Simulation summary

chalcopyrite CdSiSb$_2$, Cd on the Sb site (CdSb), at the chemical potential limit most favorable to the defect
functional: r2SCAN+rVV10 with HSE06 band edges
defect formation energy with E$_F$ halfway between the VBM and CBM: 1.54 eV

Hf$_4$ZrN$_5$ (#87), (110) surface, terminated by half a plane of ZrN, with HfN beneath
functional: r2SCAN
work function Φ: 2.74 eV

sapphire (aluminum oxide), Ca–vacancy defect pair (CaAl–VAl)
functional: HSE06
remark: Ca_Al–v_Al(+1) can rearrange into a lower defect; a lower state of Ca_Al–v_Al(+1) may be missing; Ca_Al–v_Al(0) can rearrange into a lower defect; Ca_Al–v_Al can rearrange into a lower defect
charge-state transition level (+/0) referenced to the VBM: 1.24 eV
charge-state transition level (+/0) under the CBM: 6.87 eV

rhombohedral bismuth(III) telluride (#166), Te$_{\mathrm{i}}$ diffusion, path: the easiest
functional: HSE06 on a learned potential's paths
barrier height for migration: 0.86 eV

MgO (magnesia), Ni$_{\mathrm{i}}$ diffusion, +2 charge state, unpaired electrons: 2
functional: RPA+ on r2SCAN's orbitals
remark: this method missed its lab check
migration energy barrier for 3D percolation: 0.36 eV

D019 Ni$_3$Sn, (10-10) surface, NiSn-terminated, with 2 Ni beneath
functional: r2SCAN
outward displacement of the outermost Ni atoms relative to the slab centre: -0.20 angstrom
outward displacement of the outermost Sn atoms relative to the slab centre: 0.04 angstrom

UOsB4 (Cmmm), (110) surface, ending in 2 B over U
functional: r2SCAN
work function Φ: 4.11 eV

Cd3BeS4 (P-43m), Ni on Cd's site
functional: r2SCAN with HSE06 band edges
luminescence band width at 300 K for capture of an electron by the defect with charge +1: 0.39 eV

MnPSe$_3$ (manganese phosphorus triselenide) (#148), (10-11) surface, Se-terminated, with Mn, Se, Se and P beneath
functional: r2SCAN+rVV10
E$_{surf}$: 0.47 J/m2

Ag$_6$ZrF$_{12}$ (#148), (10-11) surface, F-terminated, with AgF beneath
functional: r2SCAN
work function Φ: 6.21 eV

Sr3Fe2O8 (C2/m)
functional: r2SCAN
net magnetic moment μ: 0.00 μB/atom

FeAs2 (Pnnm), Se on As's site
functional: r2SCAN with HSE06 band edges
zero-phonon line for electron capture in charge state +1: 0.68 eV
relaxation energy for electron capture in charge state +1: 0.14 eV
average phonon energy for electron capture in charge state +1: 31 meV
S (Huang–Rhys, lower bound) for e⁻ capture at q = +1: 4.4
classical electron capture barrier for charge state +1: 0.52 eV
PL band maximum ħω_max for radiative capture of a CBM electron in charge state +1: 0.54 eV